DFT results

crystal & symmetry & system & method & onset of strong absorption (10 per μm) [eV] & reflectance at 589 nm [%] & refractive index at 589 nm & extinction coefficient at 589 nm & refractive index at 193 nm & extinction coefficient at 193 nm \\
\hline
Ca2MgV2O8 & No. 166 & - & revTPSS & 3.956 & 14.55 & 2.234 & 0.000 & 2.152 & 0.979 \\
ilmenite-type MgGeO3 & - & platinum substituting for magnesium, 1 in 8 & TASK & 4.850 & 8.229 & 1.804 & 0.000 & 1.955 & 0.229 \\
InAlO3 & No. 36 & - & HSE06+D3(BJ) & 5.456 & 7.808 & 1.776 & 0.000 & 1.999 & 0.303 \\
InAl2Ga2Sb5 & No. 44 & - & r²SCANh & 2.171 & 38.02 & 4.177 & 0.398 & 0.973 & 2.526 \\